Calculated properties

crystal, space group, case, functional, remark, result
monoclinic Zr2Pt3Si4, P2_1/c, "neutral vacant Si site (11-fold site), 36-atom cell", DFT-r2SCAN, -, mean outward shift of the defect site's first shell of neighbours -0.041 Å
trigonal CrMo3C2N2, P3m1, "neutral vacant C site (next to 6 Mo), 32-atom cell", DFT-r2SCAN, -, mean outward shift of the defect site's first shell of neighbours 0.035 Å; largest shift of a host atom 0.057 Å
rhombohedral Sr2ScRuO6, R-3, "neutral Ru on the Sr site, 30-atom cell", DFT-r2SCAN, not the ground state, mean outward shift of the defect site's first shell of neighbours 0.001 Å; largest shift of a host atom 0.524 Å
MgHfZr6, P4/mmm, "neutral Zr-on-Hf antisite, 32-atom cell", DFT-r2SCAN, -, mean outward shift of the defect site's first shell of neighbours 0.013 Å; largest shift of a host atom 0.013 Å